DFT results

[DFT (r2SCAN)] Mn4Ni15In [P4/mmm]: d_NN(Ni–Ni) = 2.49 Å, closest Mn–Ni contact distance = 2.50 Å, closest Ni–In contact distance = 2.53 Å
[DFT (r2SCAN)] Gd3NbO4S3 [Pna2_1]: closest Nb–O contact distance = 1.90 Å, closest Gd–O contact distance = 2.27 Å, closest Nb–S contact distance = 2.60 Å, closest Gd–S contact distance = 2.76 Å
[DFT (r2SCAN)] Ca2ScGaO [P4/mmm]: closest Sc–O contact distance = 2.25 Å, closest Ca–O contact distance = 2.33 Å, closest Ca–Ga contact distance = 3.24 Å
[DFT (r2SCAN)] Ba2ScMg3Sn4 [P-4m2]: closest Mg–Sn contact distance = 2.87 Å, closest Sc–Sn contact distance = 2.96 Å, closest Ba–Sn contact distance = 3.75 Å
[DFT (r2SCAN)] CeEuOS2 [P4/nmm]: closest Ce–O contact distance = 2.34 Å, closest Eu–S contact distance = 2.79 Å
[DFT (r2SCAN)] CaAu2Zn5 [Immm]: closest Au–Zn contact distance = 2.57 Å, closest Ca–Au contact distance = 3.12 Å
[DFT (r2SCAN)] CaCoIrB2 [I-4m2]: closest Co–B contact distance = 2.04 Å, closest Ir–B contact distance = 2.04 Å, closest Ca–Co contact distance = 3.09 Å
[DFT (r2SCAN)] Cs4Au3 [I-43d]: closest Cs–Au contact distance = 3.62 Å
[DFT (r2SCAN)] ScZr6In [P4/mmm]: closest Sc–Zr contact distance = 3.18 Å, closest Zr–In contact distance = 3.18 Å, d_NN(Zr–Zr) = 3.18 Å
[DFT (r2SCAN)] Ba2InGa4Ge3 [P-4m2]: closest Ga–Ge contact distance = 2.58 Å, closest In–Ga contact distance = 2.76 Å, closest Ba–Ga contact distance = 3.48 Å
[DFT (r2SCAN)] PdCuAuZn [F-43m]: closest Au–Zn contact distance = 2.64 Å, closest Cu–Au contact distance = 2.64 Å, closest Pd–Cu contact distance = 2.64 Å
[DFT (r2SCAN)] LaMgPt [Pnma]: closest Mg–Pt contact distance = 2.81 Å, closest La–Pt contact distance = 3.08 Å
[DFT (r2SCAN)] LaRhCuSn2 [P4/nmm]: closest Cu–Sn contact distance = 2.55 Å, closest Rh–Sn contact distance = 2.64 Å, closest La–Sn contact distance = 3.38 Å
[DFT (r2SCAN)] Co3Al3Si [R-3m]: closest Co–Al contact distance = 2.40 Å, closest Co–Si contact distance = 2.40 Å
[r2SCAN+U+rVV10] C3H8MnN2O6 [Pna2_1]: closest N–H contact distance = 1.02 Å, closest H–C contact distance = 1.10 Å, closest C–O contact distance = 1.25 Å, closest Mn–O contact distance = 2.17 Å
[DFT (r2SCAN)] HfAgIn2 [P4/mmm]: closest Ag–In contact distance = 3.05 Å, closest Hf–In contact distance = 3.05 Å